{"compound": "LaY2Te3", "space_group": "P-3m1", "method": "r2SCAN+rVV10", "unscreened Drude plasma energy [eV]": 5.12, "minimum Drude plasma frequency over polarization directions [eV]": 5.05, "lowest plasmon frequency [eV]": 15.38, "negative of the ratio of the real to the imaginary part of the permittivity at 633 nm": 0.53, "total solar absorptance of an opaque surface [%]": 45, "daylight transmittance of a 10 nm film [%]": 76}
{"compound": "tetragonal Al4Au3Ca2Ge", "space_group": "P-4m2, No. 115", "method": "DFT (r2SCAN)", "unscreened Drude plasma energy [eV]": 5.24, "minimum Drude plasma frequency over polarization directions [eV]": 3.57, "lowest plasmon frequency [eV]": 13.22, "negative of the ratio of the real to the imaginary part of the permittivity at 633 nm": 0.60, "total solar absorptance of an opaque surface [%]": 33, "daylight transmittance of a 10 nm film [%]": 32}
{"compound": "monoclinic AlNi4Si2", "space_group": "P21/m, No. 11", "method": "DFT (r2SCAN)", "unscreened Drude plasma energy [eV]": 3.70, "minimum Drude plasma frequency over polarization directions [eV]": 3.01, "lowest plasmon frequency [eV]": 20.05, "negative of the ratio of the real to the imaginary part of the permittivity at 633 nm": 0.16, "total solar absorptance of an opaque surface [%]": 43, "daylight transmittance of a 10 nm film [%]": 34}
{"compound": "Mg14InGa", "space_group": "P4/mmm", "method": "DFT (r2SCAN)", "unscreened Drude plasma energy [eV]": 7.36, "lowest plasmon frequency [eV]": 11.32, "negative of the ratio of the real to the imaginary part of the permittivity at 633 nm": 2.4, "total solar absorptance of an opaque surface [%]": 12, "daylight transmittance of a 10 nm film [%]": 21, "hyperbolic window width [eV]": 0.00}
{"compound": "rhombohedral Au2AgPdMg4", "space_group": "R-3m, No. 166", "method": "DFT (r2SCAN)", "unscreened Drude plasma energy [eV]": 7.18, "minimum Drude plasma frequency over polarization directions [eV]": 6.45, "negative of the ratio of the real to the imaginary part of the permittivity at 633 nm": 1.1, "total solar absorptance of an opaque surface [%]": 18, "daylight transmittance of a 10 nm film [%]": 26, "hyperbolic window width [eV]": 0.00}
{"compound": "CaPdAlSi2", "space_group": "I-4m2", "method": "DFT (r2SCAN)", "unscreened Drude plasma energy [eV]": 4.57, "minimum Drude plasma frequency over polarization directions [eV]": 4.01, "lowest plasmon frequency [eV]": 16.05, "total solar absorptance of an opaque surface [%]": 51, "daylight transmittance of a 10 nm film [%]": 29, "hyperbolic window width [eV]": 0.00}
{"compound": "Zr2Mo", "space_group": "Cmcm", "method": "DFT (r2SCAN)", "unscreened Drude plasma energy [eV]": 4.75, "minimum Drude plasma frequency over polarization directions [eV]": 3.75, "lowest plasmon frequency [eV]": 17.71, "negative of the ratio of the real to the imaginary part of the permittivity at 633 nm": 0.07, "total solar absorptance of an opaque surface [%]": 37, "daylight transmittance of a 10 nm film [%]": 22}
{"compound": "tetragonal Al3Ga2ZnTa2", "space_group": "P-4m2, No. 115", "method": "DFT (r2SCAN)", "unscreened Drude plasma energy [eV]": 3.44, "minimum Drude plasma frequency over polarization directions [eV]": 3.32, "lowest plasmon frequency [eV]": 17.49, "total solar absorptance of an opaque surface [%]": 52, "daylight transmittance of a 10 nm film [%]": 22, "hyperbolic window width [eV]": 0.00}